Computed values

We ran PBE on a free-standing 2D crystal of ReLi2Cl6 and found that its lattice constant a is 6.292 Å and its thickness between the outermost atoms is 2.727 Å.